DFT results

When Sn3SiS4Te4 (space group P1, #1) is calculated with HSE06+D3(BJ), the energy of mixing ΔE_mix (reference states: SiSTe and SnSTe, both in space group P21/c) is -1.361 meV atom⁻¹.